Computed values

With MS1, we obtain for Nb3CrC4 (space group Pm-3m) (+2% biaxial strain in the (001) plane) a near-Fermi-level density of states (DOS, window half-width ≈ 0.2 eV) of 0.293 states/eV per atom, a spin polarization around the Fermi energy of -6.92 %, a largest local spin magnetic moment μ_spin of 2.434 μB, a strain energy E_s of 18.19 meV atom⁻¹ and an average of the two in-plane principal stresses (tension taken as positive) of 13.08 GPa.

Calculations on VAgZn2 (space group P4/mmm) (at the lattice parameters of VAgAl2) with WC yield a near-Fermi-level density of states (DOS, window half-width ≈ 0.2 eV) of 0.626 states/eV per atom and a Fermi velocity averaged over the Fermi surface of 3.915 10⁵ m/s.